DFT results

1. WReSe4 [Cm], nanosheet, 1 monolayer: optB88-vdW average DOS within approximately ±0.2 eV of the Fermi level 0.371 states/eV per atom
2. Pd2Au3 [C2/m], (100) surface, d_slab = 12.1 Å: DFT (PBEsol) (remark: doubtful) average DOS within approximately ±0.2 eV of the Fermi level 0.491 states/eV per atom
3. NiFe, film, in (001) orientation,, ≈8-Å-thick layer, film plane {311} in the underlying cubic frame: DFT (PBEsol) average DOS within approximately ±0.2 eV of the Fermi level 0.907 states/eV per atom, spin polarisation in the vicinity of the Fermi level -62.92 %, largest atomic spin magnetic moment 2.881 μ_B
4. HfNiSi, film, in (110) orientation,, about 10 Å thick, orientation given in the ordered crystal's axes, with scandium in place of the outermost hafnium: DFT (PBEsol) average DOS within approximately ±0.2 eV of the Fermi level 0.564 states/eV per atom
5. CoNiSi4 [R-3m], (11-20) surface, d_slab = 3.8 Å: DFT (PBEsol) average DOS within approximately ±0.2 eV of the Fermi level 0.502 states/eV per atom
6. ZrMoN2 [P-6m2], (11-20) surface, d_slab = 5.9 Å: DFT-LDA average DOS within approximately ±0.2 eV of the Fermi level 0.668 states/eV per atom
7. rock-salt TiN [Fm-3m], (110) surface, 6.0 Å film: DFT-LDA average DOS within approximately ±0.2 eV of the Fermi level 0.514 states/eV per atom
8. rocksalt ZrN [Fm-3m]: PBE+rVV10L average DOS within approximately ±0.2 eV of the Fermi level 0.326 states/eV per atom, ⟨vF⟩ 10.34 10⁵ m/s
9. PtSeTe [P3m1], (11-20) surface, d_slab = 9.8 Å: DFT-LDA average DOS within approximately ±0.2 eV of the Fermi level 0.297 states/eV per atom
10. W [Im-3m], (111) surface, 3.6 Å film: DFT (PBEsol) average DOS within approximately ±0.2 eV of the Fermi level 1.734 states/eV per atom
11. 2H-TaS2, nanosheet, 5 ML: PBE+D3(BJ) average DOS within approximately ±0.2 eV of the Fermi level 0.749 states/eV per atom
12. ThSbTe [P4/nmm], (100) surface, d_slab = 10.9 Å: DFT (PBEsol) average DOS within approximately ±0.2 eV of the Fermi level 0.638 states/eV per atom
13. K [Im-3m]: DFT-LDA average DOS within approximately ±0.2 eV of the Fermi level 0.731 states/eV per atom, ⟨vF⟩ 8.299 10⁵ m/s
14. 1T-PtTe2, (10-10) surface, d_slab = 10.5 Å: DFT (PBE) average DOS within approximately ±0.2 eV of the Fermi level 0.451 states/eV per atom
15. ordered InP0.5As0.5 [R-3m], (11-20) surface, d_slab = 5.9 Å: DFT (PBE) average DOS within approximately ±0.2 eV of the Fermi level 0.764 states/eV per atom
16. TiCo [Pm-3m]: DFT (PBEsol) average DOS within approximately ±0.2 eV of the Fermi level 1.115 states/eV per atom, ⟨vF⟩ 3.264 10⁵ m/s, largest atomic spin magnetic moment 0.673 μ_B